DFT results

Calculations on InScSbI (P-6m2) with rev-vdW-DF2 yield a calculated electronic band gap of 0.00 eV.